First-principles data

## wurtzite CaO alloyed with Zn, 1 Zn for Ca in 16 formula units, fully optimized at 0 GPa
r²SCAN+rVV10 results
remark: not checked against measurements; the wurtzite cell's phonons weren't tested
energy relative to the B1 phase: 218.7 meV per formula unit

## wurtzite ZnO alloyed with Be, 4 Be for Zn in 16 formula units, one special quasirandom structure, stress-free
DFT-PBEsol results
remark: not checked against measurements; the rock-salt cell is probably only metastable; the rock-salt cell is far from its ideal form; functionals give different forms of the rock-salt cell; the wurtzite cell's phonons weren't tested
energy relative to the B1 phase: -301.3 meV per formula unit